DFT results

rev-vdW-DF2 run on CNH_ad → NH_ad + Cad step on the Ru/Si-terminated RuSi(110) slab (CsCl-type lattice) finished: transition-state C–N bond length for the bond being broken = 2.00 Å, magnitude of the TS imaginary frequency with the slab atoms held fixed = 408 cm^-1, total net Bader charge of the adsorbed species in the TS geometry = -1.94 e, change in forward activation energy on including zero-point energy = -0.02 eV
hybrid DFT (HSE06) run on diamond-cubic germanium, monovacancy, ground-state structure at each charge state q (remark: the spin is unsure; a charge isn't stable at this strain) finished: (0/-1) transition level above the valence band maximum under -2% biaxial (001) in-plane strain, for the lowest-energy orientation = 0.509 eV